Simulation summary

Formula	Space group	System	Functional	Remark	Result	experimental value
tetragonal RuWTi2	#123	neutral Ru_W, 32-atom cell, chemical potentials of the pure elements	r²SCAN	-	formation energy -1.69 eV	-
bcc Fe	#229	(110) surface, 9.9-Å-thick slab	MEAM (force field)	-	surface energy σ 2.35 J/m²	Fe (Im-3m): mean surface energy 1.95 J/m² (in ultra high vacuum or helium)
SnFe	-	slab model of the (10-11) surface, approx. thickness 8 Å, Pb instead of the outermost Sn	HSE	-	calculated band gap 0.00 eV	-
antifluorite K2Po	-	(111) surface, 14.3-Å-thick slab	GGA-PBEsol	-	calculated direct band gap 1.735 eV	-
orthorhombic Au2CsP	#63	(110) surface, 8.7-Å-thick slab	GGA-PBEsol	-	electron affinity 2.86 eV	-
monoclinic HgMgO2	#15	-	HSE	-	mean atomic volume 13.1 A^3/atom	-
orthorhombic MnTlCl3	#62	(010) surface, 5.6-Å-thick slab	GGA-PBEsol	-	VBM depth below vacuum 5.90 eV	-
rhombohedral Cu3LaS3	#148	Y_La, substituted fraction x = 1/4	HSE	-	calculated largest spacing between adjacent energy levels near the Fermi level 2.233 eV; calculated energy gap between occupied and unoccupied states 2.233 eV	-
monoclinic WLa2O6	#14	neutral V_O (site 1 of 3), 36-site supercell	HSE	-	largest displacement of a host atom 0.320 Å	-
orthorhombic CuY2O4	#64	(110) surface, 4.9-Å-thick slab	r²SCAN	-	vacuum work function 3.77 eV	-
rhombohedral NiCo5Rh2	#160	(11-20) surface, 6.4-Å-thick slab	GGA-PBEsol	-	mean distance to the closest neighbouring atom 2.375 Å; z_max − z_min of the slab's atomic positions 5.146 Å; shortest interatomic distance 2.305 Å	-
trigonal SnAl2Ba3O9	#164	-	MS-B86bl	-	ΔHf -2.30 eV/atom	-
hexagonal ZrHfN2	#187	Pb_Hf, substituted fraction x = 1/9	r²SCAN	-	average DOS within approximately ±0.4 eV of the Fermi level 0.246 states/eV per atom	-
rutile MgF2	P42/mnm	(110) surface, 9.8 Å film	r2SCAN+D4	-	surface energy σ 0.88 J/m²	-
Mg3Y3CuZn2	P-62m	(10-10) surface, 19.2 Å film	GGA-PBEsol	-	surface energy σ 1.32 J/m²	-
hexagonal TiLa3Sb5	#193	Mg_Ti, substituted fraction x = 1/4	HISS	-	average DOS within approximately ±0.4 eV of the Fermi level 0.280 states/eV per atom	-
monoclinic Cd4Y2Mg	#12	-	PET-MAD-S 1.6 (machine-learned potential)	-	mean atomic volume 24.0 A^3/atom	-
cubic ZnCuAs	#216	(110) surface, 6.1-Å-thick slab	r²SCAN	-	surface energy σ 0.86 J/m²	-
monoclinic Ga3In3N5As	#8	C_N (site 4 of 5), substituted fraction x = 1/15	GGA-PBEsol	doubtful	substitutional energy 1.22 eV	-
V2AgO6	P-1	(100) surface, 6.9 Å film	GGA-PBEsol	-	calculated band gap 0.00 eV	-
orthorhombic InBiSe3	#62	(100) surface, 4.9-Å-thick slab	HSE	-	VBM depth below vacuum 5.98 eV	-
triclinic Zr3S	#1	-	HSE	-	average DOS within approximately ±0.4 eV of the Fermi level 0.586 states/eV per atom	-
tetragonal MoTa7	#123	Hf_Mo, substituted fraction x = 1/4	GGA-PBEsol	-	average DOS within approximately ±0.4 eV of the Fermi level 1.213 states/eV per atom	-
tetragonal ZnIr2Cr	#123	(110) surface, 5.8-Å-thick slab	r²SCAN	-	average DOS within approximately ±0.2 eV of the Fermi level 0.891 states/eV per atom; spin polarization P close to the Fermi level 53.67 %; highest spin moment of any atom 2.828 μ_B	-